| formula | method | remark | d_min(adatom–Rh) at the lowest-energy adsorption site [Å] | vertical adatom height in the most favourable adsorption site, referenced to the clean surface's outermost atom [Å] | Bader charge in the most favourable adsorption site [e] | absolute value of the Hirshfeld-projected spin moment on the adatom, most stable site [μB] |
|---|---|---|---|---|---|---|
| Rh self-adatom on Rh(110) | PBEsol | functionals disagree on its spin | 2.51 | 1.24 | -0.07 | 0.00 |